According to HSE06, a (001) slab of LiVSi$_{2}$O$_{6}$ clinopyroxene (C2/c, monoclinic) (7.4 Å film) (remark: doubtful) has a theoretical band-gap energy of 0.5 eV. According to HSE06, the (101) surface of BaCo2B2 (I4/mmm) (13.7 Å film) (remark: doubtful: it includes the strain energy of another functional's geometry) has a γ$_{surf}$ of 1.7 J/m². At the LDA level, a (110) slab of TiV$_{5}$Mn$_{4}$ (P4/mmm, tetragonal) (8.1 Å film) (remark: doubtful: it includes the strain energy of another functional's geometry) shows a γ$_{surf}$ of 3.3 J/m². At the r²SCAN+D3(BJ) level, Li substituting for Cd in BaPt2Cd4 (P42/mnm) (1 in 16) shows an electronic density of states near the Fermi level (within about 0.4 eV) of 0.353 states/eV per atom. At the r2SCAN level, a (100) film of MgY4In3 (about 10 Å thick ({110} on the underlying cubic axes), with Hg for the outermost In) shows an electronic density of states near the Fermi level (within about 0.2 eV) of 0.788 states/eV per atom. According to r²SCAN+SOC, the (0001) surface of Sr3RhN3 (P63/m) (10.5 Å film) has a γ$_{surf}$ of 0.8 J/m². According to PBEsol, Fe$_{2}$Pt$_{2}$Pd$_{5}$ (C2/m, monoclinic) has a lowest zone-center optical phonon frequency (negative if imaginary) of 80.08 cm^-1. At the PET-MAD-S 1.6 (machine-learned potential) level, BaSr$_{3}$Au$_{4}$Sn$_{4}$ (C2/m, monoclinic) (remark: doubtful: it relaxed to a cell whose proportions differ from the given one's by over 8%) shows a polycrystalline transverse sound velocity of 1.714 km/s and a Debye temperature from elastic wave velocities of 184.3 K.